DFT results

[r²SCAN+rVV10] AgAlSe2 (P42/m): shear modulus = 6.5 GPa, Young's modulus = 17.1 GPa, Poisson ratio = 0.31, density = 4.31 g/cm³, hydrostatic bulk modulus = 14.6 GPa, universal anisotropy index = 2.8; vs lab value: AgAlSe2 (chalcopyrite, I-42d): density = 5.07 g/cm³ (X-ray)
[r2SCAN] BaB₂O₅H₂ (P2/c, #13): shear modulus = 43.6 GPa, Young's modulus = 113 GPa, Poisson ratio = 0.30, density = 4.05 g/cm³, hydrostatic bulk modulus = 91.6 GPa, universal anisotropy index = 0.51; vs lab value: BaB2O5H2 (phase not stated): density = 3.3 g/cm³ (298 K)